Simulation summary

| compound | space group | case | experiment | functional | computed bandgap [eV] |
|---|---|---|---|---|---|
| tetragonal V2MoAl intermetallic | No. 131 | - | - | LDA | 0.00 |
| D019 V3Sn | - | - | V3Sn (A15, Pm-3n): band gap 0 eV (a metal, no gap) | vdW-DF3-opt2 | 0.00 |
| orthorhombic Ca2BiInS5 (calcium bismuth indium sulfide) | No. 36 | at 4 GPa | - | HSE06 | 2.40 |
| CO2 | C2/c | at 6 GPa | - | r2SCAN+D3(BJ) | 7.41 |